Simulation summary

Calculations on Mn migration along a Σ3 [1-10](112) symmetric tilt boundary of bcc-Mo with RPBE (remark: the same calculation in r2SCAN missed its lab check) yield a relative energy of substitutional Mn, referenced to the most stable Mn state there of 0.00 eV, an energy of the Mn–vacancy complex on Mo sites above the most stable Mn configuration there of 2.41 eV and an E(Mn interstitial or interstitialcy) − E(most stable Mn state there) of 3.02 eV.
Calculations on Mn diffusion along the coincidence interface of Cu(111) with Ta-terminated WC-type TaN(0001) (matched at 4:3 surface cells, rotated by 30°, TaN strained by -0.6% and -0.6%) with r2SCAN (remark: this method missed its lab check; an idealized interface) yield a relative energy of substitutional Mn, referenced to the most stable Mn state there of 0.00 eV and an energy of the Mn–vacancy complex on Cu sites above the most stable Mn configuration there of 0.44 eV.